Calculated properties

| Crystal | Symmetry | Case | Functional | Remark | Result |
|---|---|---|---|---|---|
| homogeneous gas reaction in which Rh(CH2CHCH2)(CO)2 oxidatively adds PH3 to afford RhH(CH2CHCH2)(PH2)(CO)2 | - | - | transition-state theory with Eckart tunneling on CCSD(T)//ωB97X-D3(BJ) | the same calculation in ωB97M-V missed its lab check on rates; part of the path wasn't followed, so the barrier may be higher; may be far slower at low pressure; its basis overbinds saddles with such heavy atoms, so the barrier is probably too low | log10 of the rate constant in cm³ molecule⁻¹ s⁻¹ (100 °C, high-pressure limit) -19.2; log10 of the rate constant in cm³ molecule⁻¹ s⁻¹ (200 °C, high-pressure limit) -18.0; log10 of the rate constant in cm³ molecule⁻¹ s⁻¹ (300 °C, high-pressure limit) -17.2; log10 of the rate constant in cm³ molecule⁻¹ s⁻¹ (400 °C, high-pressure limit) -16.6 |
| gas-phase silyl group transfer between SiF4 and SiHCl3 producing SiCl3SiF3 and HF | - | - | transition-state theory with Eckart tunneling on PW6B95-D3(BJ)//ωB97X-D3(BJ) | not checked against measurements | log10 of the rate constant in cm³ molecule⁻¹ s⁻¹ (100 °C, high-pressure limit) -56.3; log10 of the rate constant in cm³ molecule⁻¹ s⁻¹ (200 °C, high-pressure limit) -47.4; log10 of the rate constant in cm³ molecule⁻¹ s⁻¹ (300 °C, high-pressure limit) -41.5; log10 of the rate constant in cm³ molecule⁻¹ s⁻¹ (400 °C, high-pressure limit) -37.4 |
| Si3Ge:Sb (P-4m2, [Sb] = 3.8×10²⁰ cm⁻³, 1.04% of Si sites) | - | ordered alloy, periodic neutral dopants, site beside 2 Si and 2 Ge, undoped r2SCAN lattice, site symmetry mm2, no SOC | HSE06 on r2SCAN geometries | not checked against measurements; another form is close in energy, and other methods may prefer it; the sampled k-points may miss some valleys | Fermi level above the conduction band edge (undoped host with as many electrons in jellium) 0.301 eV |
| α-cristobalite SiO2(101) with a single-silanol density of 4.9 nm⁻² | - | band of the O-H stretch of weakly hydrogen-bonded OH bonded to Si (the lower in wavenumber of 2 such; 2 modes per cell) at the reacting site after the step O-H* + RuCpEt(CO)2 → O-Ru(C5H5)(CO)2* + C2H6, cell area 1.6 nm² | PBEsol | such values missed their lab check in r2SCAN+rVV10; the product may have lower forms | harmonic wavenumber (intensity-weighted mean) 3590 cm-1 |
| dimolybdenum carbide | #60 | Ti diffusion by exchange with a vacancy, substituting for Mo, with an Mo vacancy partner, cell setting a < c < b | r2SCAN | - | Bader charge of Ti (at the transition state) 1.46 e; magnetic moment of Ti (at the transition state) 0 μB; relaxation volume (at the transition state) -1.1 Å³; shortest Ti-C distance (at the transition state) 1.98 Å; shortest Ti-Mo distance (at the transition state) 2.44 Å |
| Nd-substituted Pbca HfO2 (antipolar orthorhombic), Nd/(all cations) = 6.25%, compensating O vacancy site fraction = 1.56% | - | Hf30Nd2O63 SQS supercell, one configuration, matched to the polar phase's (111) plane at -2% biaxial strain, own lowest-energy orientation | r2SCAN+rVV10 | not checked against measurements | shortest edge of the pseudocubic cell 4.979 Å; middle edge of the pseudocubic cell 5.044 Å; longest edge of the pseudocubic cell 5.210 Å |
| GaAlAs2:Be (P-4m2, [Be] = 3.4×10²⁰ cm⁻³, 3.12% of Al sites) | - | ordered alloy phase, periodic dopants in the neutral charge state, undoped r2SCAN lattice vectors, spin-orbit effects omitted | r2SCAN | the same calculation in HSE06 missed its lab check | calculated change in the band gap on doping (between the host-like band edges) -0.023 eV |
| copper dialuminide | #140 | Ca diffusion by exchange with a vacancy, at an Al lattice site with a paired Al vacancy, rich limits bounded by the pure elements or by spontaneously forming vacancies, no competing compounds included | optB86b-vdW on r2SCAN geometries | the same calculation in r2SCAN missed its lab check; an upper bound; diffusion in real samples may be far faster | activation energy of diffusion with equilibrium vacancies (Cu-rich) 1.59 eV; activation energy of diffusion with equilibrium vacancies (Al-rich) 1.83 eV |